We ran r²SCAN on HSE06 geometries on the F(N)–V(Ga) complex in wurtzite GaN (charge +1, spin 1, about Cs symmetry, nucleus: Ga with 4 N at 1.92 to 1.95 Å, 1.92 Å from the atom with the most spin, mean of 2 alike) (remark: the ground state is unsure) and found that its quadrupole coupling eQVzz/h of ⁶⁹Ga is -9.28 MHz and its net spin on the atom (in its Voronoi cell) is -0.006 electrons.